First-principles data

Q: What does rev-vdW-DF2 give for AlMe3 adsorbed on the bare cobalt (0001) surface (coverage 1.19 per nm², reacted: split into AlCH3 (on Co) and 2 × CH3 (on Co), 2 Al-C bonds opened) (remark: the same calculation in r2SCAN+rVV10 missed its lab check)?
A: The reactive adsorption energy (against half a free Al2Me6 molecule) is -1.68 eV.

Q: What does HSE06-D3(BJ)//r²SCAN+rVV10 give for the reaction O-H* + MoOCl4 → O-MoCl4(OH)* on amorphous SiO2 surface with an OH density of 4.1 nm⁻² (1.45 nm² cell) (remark: r2SCAN+rVV10 missed its lab check on barriers; one patch of a glass that a learned potential made; the slab has a lower form)?
A: The E_a from the adsorbed state is 0.99 eV and the apparent activation energy relative to the separated reactants is 0.01 eV.

Task: estimate the HSE06 ΔSCF on r²SCAN+rVV10 geometries result for an O atom (in OH; bonded to H, and to Si of the surface) of reacted SiMe3(OH) (split into C3H9Si (on Si) and OH (on Si)) on bare Si(100), with buckled dimers (p(2×2)) (coverage 0.85 per nm²) (remark: not checked against measurements; other products may be lower).
Answer: core-level O 1s binding-energy shift (relative to O bonded to H and Si in gaseous SiMe3(OH)) -1.13 eV

Q: What does r²SCAN+rVV10 on rescaled rev-vdW-DF2 geometries give for iodine incorporated at one Si lattice site 0.4 Å beneath the TaSi2(10-12) surface (Si-terminated) (I relaxes off the site) (remark: the same calculation in rev-vdW-DF2 missed its lab check on pure metals)?
A: The E_f(I_Si) vs. HI(g) − 0.5 H2(g) and solid Si is -1.30 eV and the ΔE_seg (this site minus the equivalent site at 4.2 Å depth) is -5.30 eV.

Task: estimate the DFT-PBEsol result for Cu (Fm-3m) (in uniaxial strain normal to (110), lateral lattice held) (remark: past the first instability in r2SCAN).
Answer: σ_true (tension, ε = 33%) 23.3 GPa, σ_true (tension, ε = 36%) 23.5 GPa, σ_true (tension, ε = 39%) 23.6 GPa, σ_true (tension, ε = 42%) 23.6 GPa, σ_true (tension, ε = 45%) 23.6 GPa and σ_true (tension, ε = 48%) 23.6 GPa

Q: What does PBEsol on HSE06 geometries give for interstitial O in β-gallium(III) oxide (C2/m, monoclinic) (charge -1, spin 1/2, about Ci symmetry, nucleus: O with 2 Ga at 2.00 Å and 2 O at 2.13 Å, part of the defect and with the most spin) (remark: this charge is never the stable one)?
A: The isotropic hyperfine interaction with the oxygen-17 nucleus is -27.8 MHz, the oxygen-17 anisotropic hyperfine constant b, defined by A∥ = a + 2b is -98.4 MHz, the quadrupolar coupling constant χ of oxygen-17 is -7.70 MHz and the spin-up minus spin-down electron count in the atom's Voronoi cell is 0.597 electrons.

Task: estimate the RPBE result for PH3 on unpassivated, bare W(110) (coverage 0.88 per nm², intact) (remark: at best metastable, as a reacted form is lower in r2SCAN+rVV10).
Answer: minimum P-W distance between adsorbate P and surface W 2.50 angstrom

Task: estimate the DFT-HSE06 result for interstitial Co in HfO2 (Pca21) (remark: this charge state isn't settled).
Answer: nearest-neighbour distance d_NN of Co (neighbour: O), charge -1 2.02 angstrom

Q: What does DFT-HSE06 give for monoclinic (P21/c) Hf0.5Zr0.5O2 with Sc on 12.5% of the cation sites and Ta on 12.5% of the cation sites (stress-free, one quasi-random Hf12Zr12Sc4Ta4O64 cell) (remark: not checked against measurements)?
A: The short lattice constant of the pseudocubic cell is 5.110 angstrom, the b_pc (a_pc ≤ b_pc ≤ c_pc) is 5.159 angstrom and the longest pseudocubic lattice parameter is 5.288 angstrom.

Task: estimate the DFT-r2SCAN result for an O atom (bonded to 4 Zn; 3.12 Å from the defect) at interstitial H (charge -1; as H on metal; nearest metals Zn at 1.7 Å, Zn at 1.8 Å, Zn at 2.4 Å, Zn at 2.6 Å and Zn at 2.6 Å) in amorphous In-Ga-Zn oxide (In:Ga:Zn = 1:1:4) (remark: not checked against measurements; a learned potential made the glass; usually not the lowest form at this charge; without the cell's charged background, about 0.2 eV higher per unit of positive charge; with the core hole its sign may differ).
Answer: O 1s binding energy shift without final-state effects, relative to the O average in the defect-free film 0.04 eV and initial-state ΔBE(O 1s) vs. the same atom without the defect 0.03 eV

Task: estimate the DFT-PBEsol result for polar orthorhombic (Pca21) ZrO2 with Si on 6.25% of the cation sites ((001) film at -1% biaxial strain, one quasi-random Zr30Si2O64 cell, single domain, axis 1 the long one and 3 along the polarization as counted from fluorite) (remark: not checked against measurements).
Answer: elastic constant C44 71 GPa, elastic constant C55 39 GPa and elastic constant C66 94 GPa

Q: What does r²SCAN+rVV10 give for monoclinic (P21/c) ZrO2 with Ge on 6.25% of the cation sites (clamped to the polar phase's (001) plane at -1% biaxial strain, in its own lowest orientation, one quasi-random Zr30Ge2O64 cell) (remark: not checked against measurements)?
A: The energy relative to the polar orthorhombic Pca2_1 film is -19.1 meV per formula unit.

Task: estimate the ωB97X-D3(BJ) result for gaseous BMe3(OH2)⁺ (doublet, cation of: aquatrimethylboron).
Answer: zero point energy (ZPE) 3.770 eV

Task: estimate the DFT-r2SCAN result for the amorphous phase of TiSi (without spin, neighbours within 0.45 Å of the summed covalent radii) (remark: a learned potential made the glass).
Answer: average Si-Si bond length, d_Si-Si 2.48 angstrom, average first-shell Si-Ti distance 2.68 angstrom and average Ti-Ti bond length, d_Ti-Ti 3.17 angstrom

Task: estimate the CCSD(T)//ωB97X-D3(BJ) result for the electron-induced heterolysis TiF2(OH) → TiF2⁺ + OH⁻ in the gas phase (remark: not checked against measurements).
Answer: 0 K thermochemical limit for the reaction 11.45 eV

Task: estimate the ωB97M-V//ωB97X-D3(BJ) result for the gas-phase reaction e + AlCl3(OH2) → H2O⁺ + AlCl3 + 2e (remark: not checked against measurements).
Answer: 0 K thermochemical limit for the reaction 13.60 eV